Simulation summary

WPd₄ in I4/m, tetragonal, (001) facet, 3.8 Å thick layer by HSE06 hybrid DFT => calculated band gap 0.00 eV
Mg5SSe4 in Immm, (010) surface, 10.8 Å film by sX-LDA => calculated band gap 2.31 eV
Mg₂ZnN₂ in I4/mmm, tetragonal, (100) facet, 4.7 Å thick layer by r2SCAN meta-GGA => calculated band gap 0.00 eV
TaNbNi in Fddd, orthorhombic, (010) facet, 4.2 Å thick layer by DFT (PBEsol) => calculated band gap 0.00 eV
TaTiW₂Mo₂ in I4/mmm, tetragonal by HSE06 hybrid DFT => calculated band gap 0.00 eV
HfZrBi in I4mm, tetragonal, (100) facet, 11.2 Å thick layer by HSEsol+SOC => calculated band gap 0.00 eV
MnCr₂TaO₈, (010)-oriented film, slab thickness of about 10 Å, indexed in the ordered cell, O atoms nearest the surface replaced with Se by r2SCAN meta-GGA => calculated band gap 0.00 eV
Y₂Fe₂CSn₂ in C2/m, monoclinic, (010) facet, 4.1 Å thick layer by PBEsol+DMFT => calculated band gap 0.00 eV
Nb3VGa2C2 in P3m1 by HSE06 hybrid DFT => calculated band gap 0.00 eV
LaPdCuSn2 in P21/m, (010) surface, 11.1 Å film by HSE06 hybrid DFT => calculated band gap 0.00 eV
Sc₄Au₂AgGa in R3̄m, rhombohedral, (112̄0) facet, 4.7 Å thick layer by r2SCAN meta-GGA => calculated band gap 0.00 eV
NbV₄Mn₅ in P4/mmm, tetragonal, (101) facet, 11.3 Å thick layer by HSEsol => calculated band gap 0.00 eV
InGeTe₃ in P3̄1m, trigonal by SG4 => calculated band gap 0.41 eV
TiNbRu₃Al in Amm2, orthorhombic, (010) facet, 6.4 Å thick layer by vdW-DF-cx => calculated band gap 0.00 eV
Cu2HgIn2S5 in Cm, (010) surface, 7.9 Å film by HSE06 hybrid DFT => calculated band gap 1.50 eV
Ti₅AlSn₂ in I4/mcm, tetragonal, (101) facet, 11.5 Å thick layer by r²SCAN+D3(BJ)-ATM => calculated band gap 0.00 eV
Ta₂W, (110)-oriented film, roughly 9 Å in thickness, a {611} face of the cubic parent, outermost tungsten substituted with niobium by HSE06 hybrid DFT => calculated band gap 0.00 eV
Fe₂Rh₆B in Fm3̄m, cubic, (111) facet, 17.9 Å thick layer by HSE06 hybrid DFT => calculated band gap 0.00 eV
PdSn in P6₃/mmc, hexagonal, (101̄0) facet, 7.1 Å thick layer by DFT (PBEsol) => calculated band gap 0.00 eV [experimental value: bulk PdSn (B31, Pnma): band gap 0 eV (a metal, no gap)]
BaPtZn₃ in I4mm, tetragonal by HSEsol+SOC => calculated band gap 0.00 eV
LaCrF₆ in Fm3̄m, cubic, (001) facet, 4.2 Å thick layer by HSE12s => calculated band gap 5.12 eV
La2Pd2Cu in Immm, (100) surface, 6.8 Å film by HISS+SOC => calculated band gap 0.00 eV
YPd₆Bi in P4/mmm, tetragonal by AM05 => calculated band gap 0.00 eV
Mg2ScSn3 in Cmmm by HSE06 hybrid DFT => calculated band gap 0.00 eV